{"formula": "InSe", "sg": "R3m", "case": "sheet, 1 layer", "observed": "bulk InSe (rhombohedral, R3m): smallest direct gap = 1.35 eV", "xc": "HSE06+D3(BJ)", "calculated smallest valence-to-conduction band gap at the same k-point [eV]": 2.548}
{"formula": "AlSb", "case": "(110) surface plane, 15.2 Å thick", "observed": "electron affinity = 3.6 eV (single crystal, (110) face, 300 K)", "xc": "DFT-PBE", "electron affinity [eV]": 4.1}
{"formula": "Ni2SiGe", "sg": "Pmc21", "case": "(010) surface, 16.9 Å film", "xc": "DFT-PBE", "calculated bandgap [eV]": 0.0}
{"formula": "CoFeO4", "sg": "P2/m", "case": "atomically thin sheet, 2-layer slab", "xc": "DFT-HSE06", "magnetic moment [μB per atom]": 0.5}
{"formula": "GaBiLa2Br3", "sg": "P4/mmm", "xc": "PET-OMAD-S (machine-learned potential)", "remark": "doubtful: the cell and its end members may not have kept one structure", "mixing energy relative to La3GaBr3 and Bi3GaBr3 in the Pm-3m structure [meV per atom]": -0.083}
{"formula": "VTiHfN3", "sg": "P3m1", "case": "neutral Hf monovacancy, supercell of 24 atoms", "xc": "DFT-PBEsol", "average nearest-neighbor outward relaxation at the defect site [angstrom]": 0.032, "max. displacement of host atoms [angstrom]": 0.194}
{"formula": "NiPdCoMn", "sg": "Pmm2", "case": "(110) surface plane, 4.2 Å thick", "xc": "DFT-PBE", "remark": "doubtful: it includes the strain energy of another functional's geometry", "surface formation energy [J/m²]": 1.9}
{"formula": "HgSe", "case": "(110) film, about 9 Å thick, with S for the outermost Se", "xc": "DFT-PBEsol", "electron affinity [eV]": 5.0}
{"formula": "AlSc2N3", "sg": "P-3m1", "case": "(10-10) surface plane, 10.8 Å thick", "xc": "DFT-r2SCAN", "remark": "doubtful: it includes the strain energy of another functional's geometry", "surface formation energy [J/m²]": 3.2}
{"formula": "Ga3PAs2", "sg": "P3m1", "case": "neutral Ga monovacancy (site 6 of 6), supercell of 36 atoms", "xc": "DFT-PBE", "remark": "doubtful", "net spin magnetisation per cell [μB]": 0.056, "largest local magnetic moment (spin contribution) [μB]": 0.006}
{"formula": "Sn2S2TeSe", "sg": "P3m1", "case": "neutral Se monovacancy (site 2 of 2), supercell of 36 atoms", "xc": "PBE+D3(BJ)", "electronic DOS in a window of about ±0.4 eV centered on the Fermi energy [states/eV per atom]": 0.281}
{"formula": "GaIn2ScN4", "sg": "R-3m", "case": "(11-20) surface plane, 4.8 Å thick", "xc": "r2SCAN0", "remark": "doubtful: the step to a band edge, which was taken from another method's bands, may not hold here", "electron affinity [eV]": 4.3}
{"formula": "Pt2Mo-type VNi2", "sg": "Immm", "case": "(001) surface, 11.3 Å film", "xc": "DFT-PBE", "WF [eV]": 4.9}
{"formula": "ScAl3O6", "sg": "R3", "case": "N substituting for O (site 2 of 2), 8.33% N", "xc": "DFT-PBEsol", "net spin magnetisation per cell [μB]": 0.998, "largest local magnetic moment (spin contribution) [μB]": 0.494}
{"formula": "WTiCN", "sg": "P3m1", "case": "(11-20) surface plane, 5.7 Å thick", "xc": "DFT (LDA)", "surface formation energy [J/m²]": 3.6}
{"formula": "Hf3ZrSe8", "sg": "C2/m", "xc": "PET-OMat-S+D3(BJ) (machine-learned potential)", "formation enthalpy [eV per atom]": -1.3}
{"formula": "hexagonal TiB2", "case": "vanadium atom occupying a Ti lattice site, site fraction 1/8", "xc": "optB86b-vdW", "ΔE_sub [eV]": 1.0}
{"formula": "NbYO4", "sg": "P2/c", "case": "(010) surface plane, 10.8 Å thick", "xc": "DFT-PBEsol", "electron affinity [eV]": 3.9}
{"formula": "Al2PAs", "sg": "Pmn21", "xc": "rSCAN", "calculated bandgap [eV]": 1.7}
{"formula": "Ti2STe2Se", "case": "atomically thin sheet", "xc": "DFT-PBEsol", "WF [eV]": 5.1}
{"formula": "MgCdSSe", "sg": "P3m1", "case": "(11-20) surface plane, 8.3 Å thick", "xc": "MACE-MPA-0 (machine-learned potential)", "surface formation energy [J/m²]": 0.4}
{"formula": "VHfSi", "sg": "P4/nmm", "case": "(100) surface plane, 3.6 Å thick", "xc": "DFT-PBEsol", "WF [eV]": 4.0}
{"formula": "fluorite CeO2", "observed": "formation enthalpy = -260.2 kcal/mol (fluorite, 298 K)", "xc": "RPBE", "formation enthalpy [eV per atom]": -3.3}
{"formula": "Tl3VSe4", "sg": "I-43m", "case": "I substituting for Se, 1 in 16", "xc": "DFT (LDA)", "remark": "doubtful: it includes the strain energy of another functional's geometry", "ΔE_sub [eV]": 0.2}
{"formula": "GaAlV2O6", "sg": "R3", "xc": "DFT-r2SCAN", "remark": "doubtful", "electronic DOS in a window of about ±0.4 eV centered on the Fermi energy [states/eV per atom]": 0.200, "spin polarization P close to the Fermi level [%]": 100}
{"formula": "Ni2Al5", "sg": "C2/m", "case": "(100) surface, 8.9 Å film", "xc": "DFT (LDA)", "WF [eV]": 4.0}
{"formula": "Sr2K5P3", "sg": "I4/mmm", "xc": "DFT-PBE", "mean atomic volume [Å^3/atom]": 34}
{"formula": "Ti2SiGe", "sg": "P-6m2", "xc": "DFT-PBEsol", "remark": "without LO-TO splitting", "highest-frequency Γ mode without LO–TO splitting [1/cm]": 408}
{"formula": "rock-salt BiSe", "xc": "DFT (LDA)", "calculated bandgap [eV]": 0.0}
{"formula": "BiAgPI", "sg": "R3m", "xc": "DFT-PBEsol", "lattice parameter a [angstrom]": 4.074, "lattice parameter c [angstrom]": 21.48, "density [g/cm^3]": 7.660, "mean distance to the closest neighbouring atom [angstrom]": 2.797, "shortest interatomic distance [angstrom]": 2.705}
{"formula": "Nb", "sg": "Im-3m", "case": "(001) surface, 11.4 Å film", "xc": "WC", "electronic DOS in a window of about ±0.2 eV centered on the Fermi energy [states/eV per atom]": 1.202}
{"formula": "GeSi3O8", "sg": "P2/m", "case": "neutral Si antisite on the Ge site, supercell of 48 atoms", "xc": "AM05", "calculated maximum bandgap in the neighbourhood of the Fermi energy [eV]": 3.894, "calculated HOMO-LUMO gap [eV]": 3.894}